When the La₂Pt₆Ga(001) surface [#12] is calculated with RPBE, the H adsorption energy (RPBE) is -0.04 eV, the *CH₃ adsorption energy ΔE from RPBE is 1.30 eV and the RPBE adsorption energy difference ΔE_H − ΔE_CH₃ is -1.34 eV.
We ran r²SCAN on NiBi₃ [#62] and found that its average volume per atom is 28 A^3/atom.
We ran r²SCAN on Ni8Pt8B [I4/mmm] and found that its average volume per atom is 13 A^3/atom.
When LaSc₃Se₆ [#11] is calculated with r²SCAN, the bulk modulus B is 67 GPa.
We ran a learned potential (on structures that it relaxed and DFT didn't) on zircon-type ScPO4 [I41/amd] (ion: H, by: interstitial, directions: 3) and found that its MLFF-predicted migration energy Em for 3D diffusion of H_i is 0.64 eV.
We ran r²SCAN on Nb₂Mo₂N₃ [#139] and found that its magnetic moment per atom is 0.0 μ_B/atom.
When the NaBiSiO₅(111̄) surface [#15] is calculated with r²SCAN (remark: perhaps lowered by a distortion), the surface energy γ is 0.9 J m-2.
We ran r²SCAN on PdAg₄Au₇ [#10] and found that its heat of formation is -0.1 eV per atom.
We ran r²SCAN on the Sc₄Mg₂HfTaAs₈(010) surface [#65] and found that its surface energy γ is 0.7 J m-2.
We ran r2SCAN+rVV10 on the CsLiCdSe₂(001) surface [#119] and found that its surface energy γ is 0.4 J m-2.
We ran r²SCAN on Cu in dilute solid solution in MnFe₂Co [#139] and found that its enthalpy of dissolution per Cu atom is -0.17 eV, its enthalpy of solution of Cu at saturation is 0.05 eV, its ΔV_rel(Cu) is 1.3 Å³ and its ΔH_sol(saturation) − ΔH_sol(elemental reference) is 0.22 eV.
We ran GGA-PBEsol on HfTaNbC3 [Imm2] and found that its bulk modulus B is 305 GPa.
We ran r2SCAN+rVV10 on RbK3AcBi3S8 [R32] and found that its density is 4.80 g/cm^3, its E_hull (compound itself excluded from the hull) is 15 meV/atom and its E_coh is 3.73 eV per atom.
We ran r²SCAN on MnTcO₅ [#82] and found that its ⟨γ⟩_Wulff is 0.27 J m-2, its area fraction of the dominant facet family in the Wulff shape is 63 %, its flatness of the Wulff construction is 1.19, its elongation of the crystal's equilibrium form is 1, its sphericity Ψ of the equilibrium particle shape is 0.91 and its energy of formation for a particle 5 nanometres in size is -1.609 eV per atom.
We ran r²SCAN on LiAlSnTa₂WO₁₂ [#113] and found that its ⟨γ⟩_Wulff is 0.62 J m-2, its area fraction of the dominant facet family in the Wulff shape is 62 %, its flatness of the Wulff construction is 2.93, its elongation of the crystal's equilibrium form is 1, its sphericity Ψ of the equilibrium particle shape is 0.72 and its energy of formation for a particle 5 nanometres in size is -2.622 eV per atom.
When Sc₂FeSi [#216] is calculated with r2SCAN+rVV10, the theoretical VBM–CBM gap is 0.5 eV.